First-principles data

Al6 Cr1 Ti1 (space group P4/mmm, tetragonal)
functional: LDA
remark: doubtful
spin-orbit-induced magnetic anisotropy energy (positive for an easy axis): -0.002 meV per atom
Ku: -0.023 MJ/m³
mL (most magnetic element): -0.011 μB

Co1 Cu3 (space group Cmmm, orthorhombic), at the lattice parameters of CoPt3
functional: LDA
remark: doubtful
spin-orbit-induced magnetic anisotropy energy (positive for an easy axis): 0.019 meV per atom
Ku: 0.221 MJ/m³

Co1 Cu2 Pt2 (space group P-3m1, trigonal), ε_[0001] = +1.2%, uniaxial
functional: PBEsol
remark: doubtful
spin-orbit-induced magnetic anisotropy energy (positive for an easy axis): 0.023 meV per atom
Ku: 0.285 MJ/m³

Co3 Mn1 (space group P-6m2, hexagonal), at the lattice parameters of Co3Pt
functional: PBEsol
remark: doubtful
spin-orbit-induced magnetic anisotropy energy (positive for an easy axis): -0.325 meV per atom
Ku: -4.392 MJ/m³

Co1 Ni4 (space group I4/mmm, tetragonal)
functional: LDA
remark: doubtful
spin-orbit-induced magnetic anisotropy energy (positive for an easy axis): -0.008 meV per atom
Ku: -0.124 MJ/m³
observed: Co0.2Ni0.8 (alloy, Fm-3m): magnetic anisotropy constant = -0.0004 MJ/m³ (293 K, K1; composition in %)

TaRhCoPt (space group Pmmm)
functional: PBEsol
spin-orbit-induced magnetic anisotropy energy (positive for an easy axis): -0.020 meV per atom
Ku: -0.232 MJ/m³
mL (most magnetic element): 0.000 μB
VRH Poisson's ratio: 0.265
polycrystalline P-wave velocity: 5.500 km/s
aggregate shear-wave velocity VS: 3.111 km/s

Co1 Fe1 Ru2 (space group P4/mmm, tetragonal)
functional: PBEsol
remark: doubtful
spin-orbit-induced magnetic anisotropy energy (positive for an easy axis): 0.001 meV per atom
Ku: 0.019 MJ/m³

Fe3Co3Pt2 (space group P4mm)
functional: PBEsol
remark: doubtful
spin-orbit-induced magnetic anisotropy energy (positive for an easy axis): 0.061 meV per atom
Ku: 0.816 MJ/m³

Au3 Cr1 (space group Pm-3m, cubic), under biaxial strain of -2% in the (001) plane
functional: PBEsol
remark: doubtful
spin-orbit-induced magnetic anisotropy energy (positive for an easy axis): 0.094 meV per atom
Ku: 0.925 MJ/m³
energy relative to the unstrained structure: 4.789 meV per atom

L10 PtNi (space group P4/mmm)
functional: PBEsol
remark: doubtful
spin-orbit-induced magnetic anisotropy energy (positive for an easy axis): 0.542 meV per atom
Ku: 6.772 MJ/m³
mL (most magnetic element): 0.019 μB

CoPt7 (space group Fm-3m), -2% biaxial strain in the (001) plane
functional: PBEsol
remark: doubtful
spin-orbit-induced magnetic anisotropy energy (positive for an easy axis): 0.034 meV per atom
Ku: 0.385 MJ/m³

Ir1 Mn1 Rh1 V1 (space group Pmmm, orthorhombic), under biaxial strain of +3% in the (001) plane
functional: LDA
remark: doubtful
spin-orbit-induced magnetic anisotropy energy (positive for an easy axis): -0.149 meV per atom
Ku: -1.849 MJ/m³